First-principles data

| Compound | Case | Functional | Remark | Initial-state contribution to the O 1s binding energy shift from the average over O atoms in the defect-free film [eV] | O 1s binding energy shift in the initial-state approximation, relative to the same atom without the defect [eV] |
|---|---|---|---|---|---|
| a-InGaZnO (In:Ga:Zn = 2:1:1) | O atom (bonded to 4 In; 2.78 Å from the defect) at interstitial H (charge +1; as a hydroxyl; nearest metals Zn at 2.5 Å, In at 2.5 Å, In at 2.6 Å, Ga at 2.7 Å and In at 3.1 Å) | r2SCAN | not checked against measurements; a learned potential made the glass; without the cell's charged background, about 0.2 eV higher per unit of positive charge; with the core hole its sign may differ | 0.15 | 0.27 |
| a-InGaZnO (In:Ga:Zn = 2:1:2) | O atom (bonded to 2 In and 1 Zn; 2.98 Å from the defect) at interstitial H (charge -1; as a hydroxyl; nearest metals Zn at 2.3 Å, Ga at 2.5 Å, Ga at 2.5 Å, Zn at 2.6 Å and Zn at 2.8 Å) | r2SCAN | not checked against measurements; a learned potential made the glass; metals trap two of the electrons, and in HSE06 such forms are almost never as stable as charge +1; without the cell's charged background, about 0.2 eV higher per unit of positive charge; with the core hole its sign may differ | -0.16 | -0.17 |